Relaxed structures from a DFT study of the aqueous oxidation of the Si-Si bond of SiF3-SiH2PH2 (a cluster model of phosphorus-doped silicon) by HO2⁻; 3 further explicit waters, multistep oxidation

They can include metastable forms and fragments. Learned potentials proposed many of the starting structures.

The reactants' complex (3 F, 11 H, 5 O, 1 P and 2 Si atoms, charge -1, singlet), relaxed in B3LYP-D4 in a continuum of water:
22
pbc="F F F"
F 0.462 -0.685 3.845
Si 0.248 -0.115 2.335
F -1.308 0.29 2.403
F 1.121 1.234 2.42
Si 0.987 -1.792 0.902
P 3.011 -1.278 0.016
O -0.95 0.571 -0.977
O -0.091 1.036 0.103
O -2.134 2.75 -1.844
O -2.943 -0.851 0.063
O 0.633 -0.541 -2.78
H -0.006 -2.038 -0.162
H 1.159 -3.025 1.712
H 3.613 -1.013 1.277
H 2.712 0.081 -0.264
H 0.731 1.289 -0.35
H -1.663 1.917 -1.522
H -1.555 3.112 -2.529
H -2.175 -0.316 -0.301
H -2.894 -0.712 1.019
H 0.034 -0.117 -2.093
H 1.008 0.203 -3.274

The products' complex (3 F, 11 H, 5 O, 1 P and 2 Si atoms, charge -1, singlet), relaxed in B3LYP-D4 in a continuum of water:
22
pbc="F F F"
F 2.688 1.247 -0.181
Si 2.001 -0.184 0.465
F 3.493 -0.866 0.467
F 1.39 -1.619 1.169
Si 0.505 0.482 -2.135
P -0.858 2.186 -1.547
O 1.051 -0.418 -0.872
O 1.443 0.662 1.8
O -2.549 -1.892 -1.29
O -1.365 -1.899 1.195
O -1.302 0.679 2.247
H 1.625 1.036 -2.934
H -0.291 -0.431 -2.993
H -0.036 2.651 -0.485
H -1.689 1.379 -0.722
H 1.679 1.601 1.778
H -1.852 -1.775 -1.952
H -1.489 -1 1.58
H -0.392 -1.963 1.122
H -2.077 -1.886 -0.42
H -1.652 1.299 1.589
H -0.326 0.71 2.119

An intermediate (3 F, 11 H, 5 O, 1 P and 2 Si atoms, charge -1, singlet), relaxed in B3LYP-D4 in a continuum of water:
22
pbc="F F F"
F -2.089 2.27 -1.718
Si -0.971 1.856 -0.585
F 0.525 1.889 -1.286
F -0.793 3.494 -0.127
Si -1.312 1.298 1.68
P 0.693 0.858 2.681
O -1.168 0.122 -0.891
O -0.955 -0.328 -2.267
O 1.738 -0.627 -2.073
O 1.918 -2.371 0.037
O -0.784 -2.271 0.368
H -2.155 0.095 1.917
H -1.918 2.419 2.449
H 1.185 0.036 1.632
H 1.333 2.037 2.21
H 0.025 -0.508 -2.266
H 1.873 -1.25 -1.316
H 1.816 0.261 -1.687
H 0.945 -2.411 0.221
H 2.161 -3.266 -0.247
H -0.97 -1.38 -0.017
H -1.098 -2.224 1.283
